Q: What does RPBE give for the Σ41 (540)[001] symmetric tilt grain boundary in fcc Cu (remark: the same calculation in r2SCAN missed its lab check; a lower structure may exist; may depend on the cell's size)?
A: The GBE (grain boundary energy) is 0.480 J/m^2.

Q: What does DFT-r2SCAN give for the Σ41 (540)[001] symmetric tilt grain boundary in fcc Ir (remark: this method missed its lab check)?
A: The grain boundary energy (γgb) is 1.605 J/m^2 and the excess volume divided by interface area, δV is 0.29 Å.

Q: What does DFT-r2SCAN give for the asymmetric 48.2° grain boundary (5 -7 1)/(-1 -1 1) (Σ15) in bcc Mo (remark: not checked against measurements)?
A: The grain boundary energy (γgb) is 2.16 J/m^2.